{"formula": "SrSeO4", "sg": "I41/amd", "xc": "r2SCAN", "density of states effective mass for electrons [m₀]": 0.53, "CB effective density of states at 300 K [cm^-3]": 9.8e+18, "energy offset of the second conduction band from the first [eV]": 1.50, "valence-band hole effective mass [m₀]": 4.6, "DOS effective mass m*_DOS (holes) [m₀]": 7.7, "VB effective density of states at 300 K [cm^-3]": 5.3e+20}
{"formula": "Np2LiCl11", "sg": "Ibam", "xc": "r2SCAN+rVV10", "net magnetization [μB per atom]": 0.00}
{"formula": "CrO5P", "sg": "Cc", "xc": "r2SCAN+U", "spacing between the uppermost valence band and the next one of like spin [eV]": 0.06}
{"formula": "C26H20N2", "sg": "C2", "xc": "r2SCAN+rVV10", "calculated density [g/cm3]": 1.36}
{"formula": "Pb2TcTh6", "sg": "P-62m", "xc": "r2SCAN", "optical absorption per unit volume of a small spherical particle in water between 400 and 700 nm [μm²/μm³]": 14, "optical absorption per unit volume of a small spherical particle in water between 700 and 1350 nm [μm²/μm³]": 3.4}
{"formula": "Ti3P-type Nb3Si", "sg": "P42/n", "xc": "r2SCAN", "Im ε_inter at ħω = 0.5 eV": 99, "Im ε_inter at ħω = 0.75 eV": 67, "Im ε_inter at ħω = 1 eV": 51, "Im ε_inter at ħω = 1.25 eV": 39, "Im ε_inter at ħω = 1.5 eV": 33, "Im ε_inter at ħω = 2 eV": 26}
{"formula": "Pd4Zr3P3", "sg": "Pnma", "xc": "r2SCAN", "Zr 4d PDOS at EF (states/eV/Zr atom)": 0.92, "Pd 4d PDOS at EF (states/eV/Pd atom)": 0.28, "P 3p PDOS at EF (states/eV/P atom)": 0.14}
{"formula": "Pt5Ba2P", "sg": "I4mm", "xc": "r2SCAN", "Pt–P nearest-neighbor distance [Å]": 2.33, "Ba–Pt nearest-neighbor distance [Å]": 3.00}
{"formula": "Cu2YSb2O4S2", "sg": "I4/mmm", "xc": "r2SCAN+rVV10", "EFG Vzz (Sb) [×10²¹ V/m²]": -18.3, "ηQ(Sb)": 0.00, "unsigned quadrupole coupling constant (QCC) of Sb [MHz]": 240, "highest ν_NQR(Sb) [MHz]": 72.0, "EFG Vzz (O) [×10²¹ V/m²]": 7.58, "ηQ(O)": 0.98}
{"formula": "GaMn2CeO6", "sg": "R3", "xc": "r2SCAN+U", "Mn–O nearest-neighbor distance [Å]": 1.92, "Ga–O nearest-neighbor distance [Å]": 1.98, "Ce–O nearest-neighbor distance [Å]": 2.27}
{"formula": "Ca3Zr2NbN6", "sg": "C2/m", "xc": "r2SCAN", "ωp [eV]": 3.52, "root-mean-square Fermi velocity [×10⁵ m/s]": 6.02, "ρ·λ [×10⁻¹⁶ Ω m²]": 24.3, "minimum plasma frequency [eV]": 3.38, "max. plasma freq. [eV]": 3.70, "ρ0λ along the best axis [×10⁻¹⁶ Ω m²]": 22.0}
{"formula": "ThPu2C2", "sg": "R-3m", "xc": "r2SCAN", "average imaginary part of the interband relative permittivity (800–2500 nm)": 28}
{"formula": "Pd12NiMn3", "sg": "P4/mmm", "xc": "r2SCAN", "saturation magnetisation μ_0M_s [T]": 0.85, "spin polarization ratio at the Fermi level [%]": -56}
{"formula": "Pt2Te", "sg": "C2/m", "xc": "r2SCAN", "optical absorption per unit volume of a small spherical particle in water between 400 and 700 nm [μm²/μm³]": 14, "optical absorption per unit volume of a small spherical particle in water between 700 and 1350 nm [μm²/μm³]": 3.6}
{"formula": "LaPt2Au3", "sg": "Imm2", "xc": "r2SCAN", "ωp [eV]": 2.39, "root-mean-square Fermi velocity [×10⁵ m/s]": 4.87, "ρ·λ [×10⁻¹⁶ Ω m²]": 45.3, "minimum plasma frequency [eV]": 2.18, "max. plasma freq. [eV]": 2.54, "ρ0λ along the best axis [×10⁻¹⁶ Ω m²]": 40.8}
{"formula": "Ca2BiSbO6", "sg": "R3", "xc": "r2SCAN", "EFG Vzz (Bi) [×10²¹ V/m²]": 2.28, "ηQ(Bi)": 0.00, "unsigned quadrupole coupling constant (QCC) of Bi [MHz]": 23.3, "highest ν_NQR(Bi) [MHz]": 3.88, "EFG Vzz (Sb) [×10²¹ V/m²]": 2.61, "ηQ(Sb)": 0.00}